First-principles data

| formula | symmetry | theory | remark | result |
|---|---|---|---|---|
| In6AlP7 | I-4m2 | PET-MAD-S 1.6 (machine-learned potential) | without LO-TO splitting | top optical phonon 415 cm⁻¹ |
| NaCaCoH6 | F-43m | PET-OMat-S+D3(BJ) (machine-learned potential) | - | longitudinal speed of sound in a polycrystal 5.710 km/s; transverse speed of sound in a polycrystal 3.389 km/s; elastic Debye temperature 537.3 K |